## gaseous AlF3(SMe2), name: (dimethyl sulfide)trifluoroaluminium
binary-encounter-Bethe (BEB) theory on Hartree-Fock orbitals with an ωB97M-V threshold results
remark: not checked against measurements
electron-impact ionization rate coefficient (Maxwellian electrons, kT = 2 eV): 9.6e-17 m³/s
electron-impact ionization rate coefficient (Maxwellian electrons, kT = 3 eV): 1.1e-15 m³/s
electron-impact ionization rate coefficient (Maxwellian electrons, kT = 5 eV): 9.6e-15 m³/s
electron-impact ionization rate coefficient (Maxwellian electrons, kT = 10 eV): 6.5e-14 m³/s

## dissociation of adsorbed CH3NCH2 into adsorbed CH2NCH2 and H on the Ni/Si-terminated NiSi(111) surface
RPBE//rev-vdW-DF2 results
remark: not checked against measurements
reaction energy (each species adsorbed separately): -0.07 eV